Computed values

r2SCAN+rVV10 run on bare Cu(111), reaction [C6H6N]* + HfCpCl3 → Cl* + [C6H6N]Hf(C5H5)Cl2 (HfCpCl3 = trichloro(cyclopentadienyl)hafnium) at a full inhibitor layer of aniline (bound by aniline → C6H6N* + ½ H2; 5.4 per nm²), less one molecule per cell,, 1.48 nm² cell finished: Bader charge of the reacting Cu atom at the transition state = 0.04 e, Bader charge of the reacting N atom at the transition state = -1.19 e, Bader charge of the reacting Hf atom at the transition state = 2.27 e, Bader charge of the reacting Cl atom at the transition state = -0.64 e